Calculated properties

RPBE gives interstitial sulfur impurity in an asymmetric Σ75 coincidence boundary of fcc copper, (3 -4 0)/(2 -11 10), 52.2° (site no. 9 of 62 in order of increasing energy from a machine-learning potential, 1.04 solutes per nm²) (remark: not checked against measurements; the solute changed the boundary's structure) a segregation energy, E_seg = E(segregated) − E(most stable site in bulk Cu) of -0.67 eV.